First-principles data

cassiterite (SnO2) (-2% uniaxial strain along [001]) was studied in HSE06@PBE, where its calculated VBM–CBM gap equals 2.86 eV. In experiments on unstrained SnO2 (P42/mnm), the band gap is 3.5 eV (approximate). Within AM05, Sr2CaTi3O9 in P4/mmm (at 4.5 GPa) (remark: doubtful) is found to have a hole effective mass mh* harmonically averaged over directions of 1.108 m_e. Within MACE-MPA-0+D3(BJ) (machine-learned potential), BaMg2P2 in P-3m1 (+2.4% biaxial strain in the (10-10) plane) is found to have an E_strain of 10.14 meV atom⁻¹ and a half-trace of the in-plane stress tensor (compression negative) of 2.715 GPa. Within DFT (LDA), Pb2ZrSnO6 in Pmm2 (remark: doubtful: it includes the strain energy of another functional's geometry) is found to have an energy per atom referenced to the Imm2 atomic arrangement of 8.700 meV atom⁻¹. Cd2HgS3 in P3m1 (+2% biaxial strain in the (0001) plane, other dimensions held) was studied in PET-OMAD-S (machine-learned potential), where its E_strain equals 8.149 meV atom⁻¹ and its half-trace of the in-plane stress tensor (compression negative) equals 2.503 GPa. Within MACE-MPA-0 (machine-learned potential), cubic YSn3 (on the lattice of YIn3) is found to have a K0 of 81 GPa. Within Tersoff (force field), wurtzite SiGe in P6_3mc (-4.5% uniaxial strain along [11-20]) is found to have a volume of 20.8 Å3/atom. Within MACE-MPA-0 (machine-learned potential), HfZr3Ti2N6 in Amm2 (+1.5% biaxial strain in the (001) plane) is found to have an E_strain of 8.205 meV atom⁻¹ and a half-trace of the in-plane stress tensor (compression negative) of 7.421 GPa. Within vdW-DF2, rock salt LaSb is found to have a calculated VBM–CBM gap of 0.00 eV. In the lab, it shows a band gap of 0 eV (NaCl type, a metal, no gap). LiSrTiH6 in F-43m (-2% uniaxial strain along [111]) was studied in RPBE, where its maximum local spin moment equals 0.729 μ_B. Within rev-vdW-DF2, WReS4 in P-6m2 is found to have an electronic density of states near the Fermi level (within about 0.2 eV) of 0.545 states/eV per atom, a spin polarization ratio near the Fermi energy of 15.16 % and a maximum local spin moment of 0.398 μ_B. Si5GeSb8 in Pm (+2% uniaxial strain along [100]) was studied in DFT (LDA), where its calculated VBM–CBM gap equals 0.00 eV.